First-principles data

Compound & Case & Method & Remark & Result \\
\hline
aqueous oxidation of the Si-Si bond of SiH(OSiH3)(SiH3)-SiH3 (a cluster model of silicon's native oxide) by H2O2 & stepwise oxidative pathway, 1 M etchant, 3 added explicit waters & ωB97M-V/C-PCM//B3LYP-D4 & this method missed its lab check & ΔG$_{RC}$ relative to isolated reactants (T = 25 °C) 33.3 kJ/mol; ΔG of the adduct intermediate with respect to the separate reactants at 25 °C 85.1 kJ/mol; relative Gibbs energy of TS2 at 25 °C (forming Si–O, breaking Si–Si and O–O, 2 H transfers, separated reactants = 0) 100.9 kJ/mol; Gibbs free energy change from the separated reactants to the product complex at 25 °C -497.7 kJ/mol \\
splitting of the Si–Si bond of the SiGe model cluster SiH(GeH$_{3}$)$_{2}$-SiH$_{3}$ with water as both reactant and solvent & 3 additional explicit water molecules, pure water, direct pathway without an adduct & r²SCAN-D4/SMD//B3LYP-D4 & this method missed its lab check & ΔG$_{RC}$ relative to isolated reactants (T = 25 °C) 19.9 kJ/mol; free energy of the first transition state (Si–O bond formation, Si–Si bond breaking and hydrogen transfer) with respect to the isolated reactants at 25 °C 144.0 kJ/mol; Gibbs free energy of the intermediate (bond cleaved, new group on the central atom) relative to the separated reactants at 25 °C 123.4 kJ/mol; Gibbs free energy change from the separated reactants to the product complex at 25 °C -31.1 kJ/mol \\
reaction of Si(OH)$_{3}$-OH with the H$_{2}$PO$_{4}$⁻ ion in water that breaks the Si-O bond & with 3 extra explicit water molecules and 1 M etchant, via an associative route & ωB97M-V/SMD//B3LYP-D4 & this method missed its lab check & ΔG$_{RC}$ relative to isolated reactants (T = 25 °C) 9.3 kJ/mol; Gibbs free energy difference ΔG at 25 °C of transition state 1 (Si-O formation accompanied by H transfer) with respect to the sum of the isolated reactants 58.6 kJ/mol; ΔG of the adduct intermediate with respect to the separate reactants at 25 °C 45.2 kJ/mol; ΔG$_{TS2}$ relative to the free reactants (Si-O breaking, T = 25 °C) 52.0 kJ/mol; Gibbs free energy change from the separated reactants to the product complex at 25 °C 1.2 kJ/mol \\
splitting of the silicon model compound Si(SiH$_{3}$)$_{2}$F-SiH$_{3}$ at the Si-Si bond by the F⁻ anion in water & with 3 extra explicit water molecules and 1 M etchant, via an associative route & r²SCAN-D4/SMD//B3LYP-D4 & this method missed its lab check & ΔG$_{RC}$ relative to isolated reactants (T = 25 °C) 30.1 kJ/mol; free energy of intermediate 1 (adduct) at 25 °C with respect to the separated reactants 9.6 kJ/mol; relative free energy of the bond-cleaved second intermediate bearing a new group on its center (25 °C, sum of isolated reactants set to zero) 69.3 kJ/mol; ΔG(TS3) vs. separated reactants (Si–O formation, H transfer, 25 °C) 71.7 kJ/mol; Gibbs free energy change from the separated reactants to the product complex at 25 °C -76.0 kJ/mol \\
the aqueous cleavage of the Si-Si bond of SiH2F-SiH3 (a cluster model of silicon) by HF & 3 further explicit waters, etchant at 1 mol/L, associative path & ωB97M-V/SMD//B3LYP-D4 & this method missed its lab check & ΔG$_{RC}$ relative to isolated reactants (T = 25 °C) 24.4 kJ/mol; relative Gibbs energy of TS1 (Si-F formation, 25 °C, separated reactants taken as zero) 29.0 kJ/mol; ΔG of the adduct intermediate with respect to the separate reactants at 25 °C 28.6 kJ/mol; Gibbs free energy of TS2 (Si–Si cleavage and H transfer) relative to the separated reactants at 25 °C 83.7 kJ/mol; Gibbs free energy change from the separated reactants to the product complex at 25 °C -103.2 kJ/mol \\
breaking of the germanium–germanium bond in GeH(GeH$_{3}$)(SiH$_{3}$)-GeH$_{3}$ (a molecular model of SiGe) by the OH⁻ ion in water & with 3 extra water molecules treated explicitly, 1 mol L⁻¹ etchant, direct pathway involving no adduct & r²SCAN-D4/SMD//B3LYP-D4 & this method missed its lab check & ΔG$_{RC}$ relative to isolated reactants (T = 25 °C) 26.8 kJ/mol; free energy of the first transition state (Ge–O bond formation, Ge–Ge bond breaking and hydrogen transfer) with respect to the isolated reactants at 25 °C 88.4 kJ/mol; Gibbs free energy of the intermediate (bond cleaved, new group on the central atom) relative to the separated reactants at 25 °C 89.1 kJ/mol; free energy of the hydrogen-transfer transition state TS2 with respect to the isolated reactants at 25 °C 99.9 kJ/mol; Gibbs free energy change from the separated reactants to the product complex at 25 °C 44.1 kJ/mol \\
aqueous-phase reaction of HF$_{2}$⁻ with Si(OSiH$_{3}$)$_{3}$-Cl (a cluster representing SiO$_{2}$ with residual chlorine) that breaks the Si–Cl bond & with 3 extra explicit water molecules and 1 M etchant, via an associative route & LC-ωPBE-D3(BJ)/SMD//B3LYP-D4 & this method missed its lab check & ΔG$_{RC}$ relative to isolated reactants (T = 25 °C) 40.8 kJ/mol; relative Gibbs energy of TS1 (Si-F formation, 25 °C, separated reactants taken as zero) 49.7 kJ/mol; ΔG of the adduct intermediate with respect to the separate reactants at 25 °C 19.9 kJ/mol; ΔG$_{TS2}$ relative to the free reactants (Si-Cl breaking, T = 25 °C) 31.4 kJ/mol; Gibbs free energy change from the separated reactants to the product complex at 25 °C -32.5 kJ/mol \\
aqueous cleavage of the Si-F bond of Si(OSiH3)(OH)2-F (a cluster model of fluorinated SiO2) by OH⁻ & with 3 extra explicit water molecules and 1 M etchant, via an associative route & r²SCAN-D4/SMD//B3LYP-D4 & this method missed its lab check & ΔG$_{RC}$ relative to isolated reactants (T = 25 °C) -30.1 kJ/mol; Gibbs energy change at 25 °C on going from the separated reactants to transition state 1 (Si-O formation accompanied by 2 H transfers) 17.8 kJ/mol; ΔG of the adduct intermediate with respect to the separate reactants at 25 °C -25.8 kJ/mol; ΔG$_{TS2}$ relative to the free reactants (Si-F breaking, T = 25 °C) -18.9 kJ/mol; Gibbs free energy change from the separated reactants to the product complex at 25 °C -46.4 kJ/mol \\